[r2SCAN+rVV10] antipolar o-ZrO2 (001) film (Pbca, freestanding, 6 cation layers thick), indexed on a 10.1 × 5.3 × 5.1 Å cell, bare, doped with 1 Sr for Zr and 1 O vacancy per 53 Å² cell, dopants in the middle layers (remark: not checked against measurements; the doped film is only metastable; includes a rearrangement of a face): E_sol (from rock-salt SrO, releasing m-ZrO2) = 0.998 eV per Sr, magnitude of the change in the vacuum-level step ΔE_vac due to doping = 0.29 eV